compound	symmetry	system	method	remark	highest optical phonon frequency at Γ [cm-1]
δ-AuSn	P63/mmc, hexagonal	uniaxial strain ∥ [1-100]: +1%	SevenNet-l3i5 (machine-learned potential)	without LO-TO splitting	109
titanium tantalum carbide (Ti2Ta2C3)	C2/m, monoclinic	-	PBEsol	without LO-TO splitting	717
intermetallic VRhZn	P4/nmm, tetragonal	ε_biax = -3% in the (001) plane	vdW-DF3-opt2	without LO-TO splitting	345
IrCuAl6	P4/mmm	-	PBEsol	without LO-TO splitting	372
Li2TlPO4	I-42m, tetragonal	ε = -1.5% along [100], all other strain components zero	PBEsol	without LO-TO splitting	963
intermetallic Ba4MgIn	P4/mmm, tetragonal	-	HISS	without LO-TO splitting	163
yttrium lutetium scandium oxide (YLu2ScO6)	P1, triclinic	-	PBEsol	without LO-TO splitting	642
cesium rubidium palladium fluoride (CsRbPdF4)	Pmmm, orthorhombic	-	r2SCAN	without LO-TO splitting	514
yttrium scandium indium nitride (YScIn2N4)	C2/m, monoclinic	-	PBEsol	without LO-TO splitting	578
WO3	Pbcn	at 12 GPa	r2SCAN	without LO-TO splitting	1102
SrCuAgSnSSe3	P1, triclinic	-	r2SCAN	without LO-TO splitting	338
alpha-SnS	-	uniaxial strain ∥ [010]: -1.5%	HSE06	without LO-TO splitting	299
tantalum boride (TaB4)	P63/mmc, hexagonal	-	PBEsol	without LO-TO splitting	935
CdHg2ZnTe4	P-4m2	-2% biaxial strain in the (110) plane	HSE06	without LO-TO splitting	175
intermetallic ZrAl2	P6/mmm, hexagonal	-	PET-MAD-S 1.6 (machine-learned potential)	without LO-TO splitting	399
lanthanum cobalt nickel arsenide (LaCoNiAs2)	I-4m2, tetragonal	uniaxial strain ∥ [001]: -2%	r2SCAN	doubtful: it relaxed to a cell whose proportions differ from the given one's by over 8%; without LO-TO splitting	249